compound  space group  theory  formation energy [eV per atom]
monoclinic Na3Tc2PdAs3  P21/m  DFT-r2SCAN  -0.44